compound & symmetry & system & functional & remark & result \\
\hline
amorphous InGaZnO4 & - & 10 non-hydroxyl O atoms (those within 4 Å of the defect) at interstitial H (charge -1; as a hydroxyl; nearest metals Zn at 2.1 Å, Ga at 2.4 Å, In at 2.5 Å, Zn at 2.6 Å and Zn at 2.7 Å) & r2SCAN meta-GGA & not checked against measurements; a learned potential made the glass; metals trap two of the electrons, and in HSE06 such forms are almost never as stable as charge +1; includes a lasting rearrangement of the glass; without the cell's charged background, about 0.2 eV higher per unit of positive charge & mean initial-state chemical shift in O 1s binding energy with respect to the same sites in the defect-free host 0.31 eV \\
amorphous HfO2 with 6.7 OH per nm² & - & C atom (bonded to H, O and 2 C) of intact adsorbed iPrOH, coverage 0.84 per nm² & HSE06 ΔSCF on r2SCAN+rVV10 geometries & not checked against measurements; one small patch, and a learned potential made the glass & core-level C 1s binding-energy shift (relative to C bonded to H, O and 2 C in gaseous iPrOH) -0.85 eV \\
quartz (SiO$_2$) & P3$_2$21 & arsenic-on-silicon substitution ($\mathrm{As_{Si}}$) & r2SCAN meta-GGA & - & no. of unpaired electrons for defect charge +1 0.0; no. of unpaired electrons for defect charge 0 1; no. of unpaired electrons for defect charge -1 0.0; μ_As in the PAW sphere at defect charge state q = 0 0.23 μ_B \\